Simulation summary

- Ce1 Co2 Ge1 Sn1 [I4mm]: GGA-PBE (remark: doubtful) near-Fermi-level density of states (DOS, window half-width ≈ 0.2 eV) 1.524 states/eV per atom, spin polarization P close to the Fermi level 35.11 %
- D022 TaAl3, +1% strain applied along the [001] axis: vdW-DF-C09 near-Fermi-level density of states (DOS, window half-width ≈ 0.2 eV) 0.158 states/eV per atom, mean Fermi velocity ⟨vF⟩ 3.470 10⁵ m/s, E(ε) − E(0) 1.305 meV/atom, applied uniaxial stress (σ > 0 for tension) 2.620 GPa
- Ga1 P6 Sb1 [R3m], +2% biaxial strain parallel to (0001), zero out-of-plane strain: LDA near-Fermi-level density of states (DOS, window half-width ≈ 0.2 eV) 0.194 states/eV per atom
- Bi3 Sr1 [Pm-3m]: rSCAN (remark: doubtful) near-Fermi-level density of states (DOS, window half-width ≈ 0.2 eV) 0.479 states/eV per atom, mean Fermi velocity ⟨vF⟩ 9.536 10⁵ m/s
- Cu1 In1 [P3m1]: GGA-PBEsol (remark: doubtful) near-Fermi-level density of states (DOS, window half-width ≈ 0.2 eV) 0.389 states/eV per atom, mean Fermi velocity ⟨vF⟩ 8.729 10⁵ m/s
- Al1 Co1 Cu1 Ti1 [Pmm2]: r²SCAN near-Fermi-level density of states (DOS, window half-width ≈ 0.2 eV) 0.713 states/eV per atom, mean Fermi velocity ⟨vF⟩ 3.306 10⁵ m/s
- Ag5 Li1 Sn2 [Pm]: GGA-PBE near-Fermi-level density of states (DOS, window half-width ≈ 0.2 eV) 0.258 states/eV per atom
- hcp Fe: r2SCAN+rVV10 near-Fermi-level density of states (DOS, window half-width ≈ 0.2 eV) 1.162 states/eV per atom, mean Fermi velocity ⟨vF⟩ 3.837 10⁵ m/s
- Ge4 Ni2 Pd1 Ru1 [Pm], +2.25% biaxial strain parallel to (100): GGA-PBE near-Fermi-level density of states (DOS, window half-width ≈ 0.2 eV) 0.435 states/eV per atom, E(ε) − E(0) 6.324 meV/atom, average of the two in-plane principal stresses (tension taken as positive) 3.040 GPa
- Nb1 Te4 W1, 2D slab, uniaxial strain εxx = +3%, x ∥ shortest lattice vector: GGA-PBEsol (remark: doubtful: the average over energy may be far from the value at the Fermi level itself, and can even change the other way) near-Fermi-level density of states (DOS, window half-width ≈ 0.2 eV) 0.683 states/eV per atom
- ordered W0.5Mo0.5C [P6_3/mmc], -0.75% biaxial strain parallel to (0001): LDA near-Fermi-level density of states (DOS, window half-width ≈ 0.2 eV) 0.277 states/eV per atom
- Co2Ni5 [Immm], -1% uniaxial strain along [100]: GGA-PBEsol near-Fermi-level density of states (DOS, window half-width ≈ 0.2 eV) 1.256 states/eV per atom, spin polarization P close to the Fermi level -74.45 %, largest local magnetic moment (spin contribution) 1.650 Bohr magnetons, E(ε) − E(0) 1.046 meV/atom, applied uniaxial stress (σ > 0 for tension) -3.273 GPa
- Mg1 Ni1 Zn1 [Imma], external pressure of 6 GPa: GGA-PBEsol near-Fermi-level density of states (DOS, window half-width ≈ 0.2 eV) 0.420 states/eV per atom
- Hf2 N4 Ti1 V1 [P4mm]: AM05 near-Fermi-level density of states (DOS, window half-width ≈ 0.2 eV) 0.503 states/eV per atom
- C1 Nd1 Rh3 [Pm-3m], -0.75% biaxial strain parallel to (001): GGA-PBEsol (remark: doubtful) near-Fermi-level density of states (DOS, window half-width ≈ 0.2 eV) 0.164 states/eV per atom
- As1 Ge1 N1 Pb1 [P3m1]: LDA near-Fermi-level density of states (DOS, window half-width ≈ 0.2 eV) 0.309 states/eV per atom
- Co1 Fe4 [Fmmm], -2% strain applied along the [010] axis: GGA-PBE near-Fermi-level density of states (DOS, window half-width ≈ 0.2 eV) 0.825 states/eV per atom, spin polarization P close to the Fermi level 1.21 %, largest local magnetic moment (spin contribution) 2.471 Bohr magnetons, E(ε) − E(0) 3.376 meV/atom, applied uniaxial stress (σ > 0 for tension) -4.632 GPa
- Li3 Pb1 [Fm-3m]: WC near-Fermi-level density of states (DOS, window half-width ≈ 0.2 eV) 0.327 states/eV per atom, mean Fermi velocity ⟨vF⟩ 8.252 10⁵ m/s
- N1 V1 [P6_3/mmc], -2% biaxial strain parallel to (0001): GGA-PBEsol near-Fermi-level density of states (DOS, window half-width ≈ 0.2 eV) 0.362 states/eV per atom, mean Fermi velocity ⟨vF⟩ 3.083 10⁵ m/s, E(ε) − E(0) 15.27 meV/atom, average of the two in-plane principal stresses (tension taken as positive) -15.17 GPa
- bct Sn [I4/mmm], -3.6% [100] uniaxial strain, lateral dimensions fixed: SCAN near-Fermi-level density of states (DOS, window half-width ≈ 0.2 eV) 0.499 states/eV per atom, mean Fermi velocity ⟨vF⟩ 16.25 10⁵ m/s, applied uniaxial stress (σ > 0 for tension) -2.970 GPa
- ordered Ta0.5Nb0.5C [C2/m]: rSCAN near-Fermi-level density of states (DOS, window half-width ≈ 0.2 eV) 0.342 states/eV per atom
- CsCl-type YIr: GGA-PBEsol (remark: doubtful: the k-mesh, or the interpolation on it, may be too coarse) near-Fermi-level density of states (DOS, window half-width ≈ 0.2 eV) 0.246 states/eV per atom, mean Fermi velocity ⟨vF⟩ 2.345 10⁵ m/s
- Ba3 Bi1 Ca3 In1 O2 [P-4m2]: LDA (remark: doubtful) near-Fermi-level density of states (DOS, window half-width ≈ 0.2 eV) 0.247 states/eV per atom
- 3R-NbS2: GGA-PBE near-Fermi-level density of states (DOS, window half-width ≈ 0.2 eV) 0.851 states/eV per atom, mean Fermi velocity ⟨vF⟩ 2.529 10⁵ m/s